First-principles data

Calculations on an O atom (neighbours Zn at 1.97 Å (which has 4 O), Zn at 1.99 Å (4 O), In at 2.15 Å (4 O), In at 2.20 Å (6 O); 2.56 Å from the defect) at an O vacancy holding one H (charge +1; as H on metal; the missing O was bonded to 2 In and 1 Zn; nearest metals In at 2.0 Å, In at 2.1 Å, Zn at 2.2 Å, Zn at 3.1 Å and Ga at 3.2 Å) in amorphous InGaZnO4 of low density (5.24 g/cm³) with r2SCAN (remark: such values missed their lab check; a learned potential made the glass) yield a quadrupole coupling C_Q of ¹⁷O of 1.95 MHz and a field-gradient asymmetry η of 0.76. With HSE06 on r2SCAN geometries, we obtain for an O atom (bonded to 3 Ga at 1.83 to 2.01 Å) in non-crystalline In–Ga–Zn oxide with [In]:[Ga]:[Zn] = 1:4:1 (defect-free, melt-quenched sample 2) (remark: such values missed their lab check; a learned potential made the glass) a quadrupole coupling C_Q of ¹⁷O of 4.94 MHz. Calculations on an O atom (bonded to 3 Zn; to 4 Zn without the defect; 3.42 Å from the defect) at interstitial H (charge -1; as H on metal; nearest metals Zn at 1.7 Å, Zn at 1.9 Å, In at 2.5 Å, Zn at 2.6 Å and Zn at 2.7 Å) in non-crystalline In-Zn oxide of metal composition In:Zn = 1:5 with HSE06 on r2SCAN geometries (remark: such values missed their lab check; a learned potential made the glass; usually not the lowest form at this charge; the sign means little, as η is near 1) yield a quadrupole coupling C_Q of ¹⁷O of 3.62 MHz. With HSE06 on r2SCAN geometries, we obtain for an O atom (bonded to 1 In and 2 Ga; 2.83 Å from the defect) at an O vacancy holding two H (charge 0; as two H on metals; the missing O was bonded to 1 In, 2 Ga and 1 Zn; nearest metals Zn at 1.9 Å, Ga at 2.0 Å, In at 2.2 Å, Ga at 3.0 Å and Ga at 3.2 Å) in amorphous In-Ga-Zn oxide (In:Ga:Zn = 1:2:1) (remark: such values missed their lab check; a learned potential made the glass; includes a lasting rearrangement of the glass) a quadrupole coupling C_Q of ¹⁷O of 5.29 MHz. Calculations on an O atom (neighbours Ga at 1.88 Å (which has 4 O), Zn at 2.04 Å (3 O), In at 2.12 Å (5 O), Zn at 2.15 Å (5 O); 2.56 Å from the defect) at an O vacancy (charge 0; the missing O was bonded to 2 In and 2 Zn; nearest metals In at 1.8 Å, Zn at 2.0 Å, Zn at 2.1 Å, In at 2.4 Å and Zn at 3.2 Å) in non-crystalline In–Ga–Zn oxide with [In]:[Ga]:[Zn] = 3:1:1 with r2SCAN (remark: such values missed their lab check; a learned potential made the glass) yield a quadrupole coupling C_Q of ¹⁷O of 2.63 MHz and a field-gradient asymmetry η of 0.68. Calculations on an O atom (bonded to 1 In and 2 Ga; 2.48 Å from the defect) at an O vacancy (charge +2; the missing O was bonded to 1 In, 1 Ga and 1 Zn; nearest metals In at 2.4 Å, Zn at 2.4 Å, Ga at 3.2 Å, Ga at 3.3 Å and In at 3.4 Å) in amorphous In-Ga-Zn oxide (In:Ga:Zn = 1:3:2) with LAK on r2SCAN geometries (remark: such values missed their lab check; a learned potential made the glass; includes a lasting rearrangement of the glass) yield a quadrupole coupling C_Q of ¹⁷O of 6.43 MHz. With LAK on r2SCAN geometries, we obtain for an O atom (bonded to 2 In and 2 Zn at 1.99 to 2.31 Å) in non-crystalline In–Ga–Zn oxide with [In]:[Ga]:[Zn] = 1:1:2 (defect-free, melt-quenched sample 5) (remark: such values missed their lab check; a learned potential made the glass) a quadrupole coupling C_Q of ¹⁷O of 1.33 MHz. Calculations on an O atom (bonded to 1 In, 1 Ga and 1 Zn at 1.82 to 2.13 Å) in non-crystalline In–Ga–Zn oxide with [In]:[Ga]:[Zn] = 2:2:1 (defect-free, melt-quenched sample 1) with HSE06 on r2SCAN geometries (remark: such values missed their lab check; a learned potential made the glass) yield a quadrupole coupling C_Q of ¹⁷O of 5.21 MHz.